First-principles data

At the r2SCAN level, neutral arsenic on the aluminum site (As(Al)) (next to 1 N) in Al4As2NP in Pmm2, no. 25 (32-atom cell) shows an electronic DOS in a window of about ±0.4 eV centered on the Fermi energy of 0.021 states/eV per atom.
According to LDA, a neutral carbon vacancy defect (Vac(C)) (next to 4 Nb and 2 Ta) in ordered Ta0.5Nb1.5C in Pmn2_1, no. 31 (24-atom cell) has an electronic DOS in a window of about ±0.4 eV centered on the Fermi energy of 0.564 states/eV per atom.